DFT results

When CoNi4Si10 (C2/m) (-2% uniaxial strain along [001]) is calculated with GGA-PBEsol, the volume is 13 Å³ per atom.